Computed values

* vacancy-ordered double perovskite Cs2HfBr6 (Fm-3m), (111) surface, 18.7 Å film: hybrid DFT (HSE06) computed band gap E_g 4.56 eV